DFT results

formula, space group, method, remark, result, lab value
monoclinic GaAlMgO4, Cm, DFT (r2SCAN), -, mean high-frequency relative permittivity 3.254; mean long-wavelength refractive index 1.804, -
trigonal GaAl3Ba2O8, P3, DFT (PBEsol), -, mean high-frequency relative permittivity 3.160; mean long-wavelength refractive index 1.778; birefringence Δn (ne − no) 0.003, -
ScIn2GaO6, R3, DFT (PBEsol), -, mean high-frequency relative permittivity 4.774; mean long-wavelength refractive index 2.185; birefringence Δn (ne − no) -0.067, -
cubic VRbN2, Fd-3m, r2SCAN+D3(BJ), doubtful, mean high-frequency relative permittivity 12.30; mean long-wavelength refractive index 3.507, -
tetragonal Ca3PBr2Cl, P4/mmm, DFT (PBEsol), -, mean high-frequency relative permittivity 5.035; mean long-wavelength refractive index 2.244, -
rhombohedral ZnSrC2O6, R-3, r2SCAN+D3(BJ)-ATM, -, mean high-frequency relative permittivity 2.852; mean long-wavelength refractive index 1.689, -
monoclinic Cd2Cs2OSe2, C2/m, EV93, -, mean high-frequency relative permittivity 4.516; mean long-wavelength refractive index 2.125, -
monoclinic Mg2Si2P3As, C2, r2SCAN+D4, -, mean high-frequency relative permittivity 7.957; mean long-wavelength refractive index 2.821, -
orthorhombic AlGaYN3, Imm2, DFT (PBEsol), -, mean high-frequency relative permittivity 6.393; mean long-wavelength refractive index 2.529, -
tetragonal GeSnO4, I4_1md, DFT (PBEsol), doubtful, mean high-frequency relative permittivity 4.620; mean long-wavelength refractive index 2.149, -
rhombohedral Al4InP4As, R3m, HLE16, -, mean high-frequency relative permittivity 7.144; mean long-wavelength refractive index 2.673; birefringence Δn (ne − no) 0.013, -
triclinic Sn5GeSi6N16, P1, DFT (r2SCAN), -, mean high-frequency relative permittivity 4.789; mean long-wavelength refractive index 2.188, -
monoclinic La2Si2O7, C2/m, DFT (PBEsol), -, mean high-frequency relative permittivity 3.399; mean long-wavelength refractive index 1.844, "La2Si2O7 (phase not stated): refractive index = 1.762 (at 589 nm, greatest principal value)"
Ca2SiGeO6, Fm-3m, EV93, -, mean high-frequency relative permittivity 3.879; mean long-wavelength refractive index 1.970; birefringence Δn (ne − no) 0.000, -
CsTaAs2O8, C2/m, DFT (PBEsol), -, mean high-frequency relative permittivity 3.210; mean long-wavelength refractive index 1.792, -
orthorhombic AlGa3Sc2N6, Cmmm, DFT (PBEsol), doubtful, mean high-frequency relative permittivity 9.073; mean long-wavelength refractive index 3.012, -
monoclinic Al3Au3Se5S, Cm, DFT (PBEsol), -, mean high-frequency relative permittivity 8.728; mean long-wavelength refractive index 2.954, -
AlGa3O4, C2, DFT (PBEsol), -, mean high-frequency relative permittivity 4.652; mean long-wavelength refractive index 2.157, -
triclinic AgCuAs2O4, P1, HLE16, -, mean high-frequency relative permittivity 3.400; mean long-wavelength refractive index 1.844, -
monoclinic GaAl3O4, C2, DFT (PBEsol), -, mean high-frequency relative permittivity 4.544; mean long-wavelength refractive index 2.132, -
tetragonal Mg8S6TeSe, I-42m, DFT (PBEsol), -, mean high-frequency relative permittivity 4.450; E_onset (α = 10 μm⁻¹) 3.928 eV; reflectance R at λ = 589 nm 16.44 %; index of refraction at 589 nm 2.364; imaginary part of the refractive index at 589 nm 0.000; index of refraction at 193 nm 2.200, -
Mg5ZnGeO8, Immm, DFT (PBEsol), -, mean high-frequency relative permittivity 3.363; mean long-wavelength refractive index 1.834, -
rhombohedral Ca2NaKBr6, R3, DFT (PBEsol), -, mean high-frequency relative permittivity 3.021; mean long-wavelength refractive index 1.738; birefringence Δn (ne − no) 0.003, -
tetragonal SnRb2Br2Cl4, I4/mmm, DFT (PBEsol), -, mean high-frequency relative permittivity 3.159; mean long-wavelength refractive index 1.777, -